With ωB97X-D3(BJ), we obtain for the gas-phase reaction Hf(MeCp)2(CH3)2 + SiF(OH)(OSiH3)2 → Hf(OSiF(OSiH3)2)(MeCp)(CH3)2 + MeCpH (second reactant: a molecular model of a silanol beside a fluoride; surface modeled: silica; MeCpH: 1-methylcyclopentadiene) an interatomic distance R(Hf-O) of the newly created bond in the first product of 1.97 Å, a Hf–O Mayer bond order in the first product (new bond) of 0.87, a Hirshfeld partial charge on the Hf atom of the first product of 0.68 e, a length of the new hydrogen–carbon bond in the second reaction product of 1.11 Å and a Mayer bond order of the new H-C bond in the second product of 0.92.
With ωB97X-D3(BJ), we obtain for the complex between the products Hf(CH3O)3(CH3S) and CH3OH of the gas-phase Hf(CH3O)4 + CH3SH protolysis (singlet spin state) a r_Hf–O (bond cleaved in the reaction) of 2.32 Å, a Mayer bond order of the reaction's scissile Hf–O bond of 0.32, a r_H–S (bond cleaved in the reaction) of 3.84 Å, a Mayer bond order of the reaction's scissile H–S bond of 0.00, a Hf–S distance (bond formed in the reaction) of 2.49 Å and a hafnium-sulfur bond order from Mayer analysis for the bond that the reaction forms of 0.98.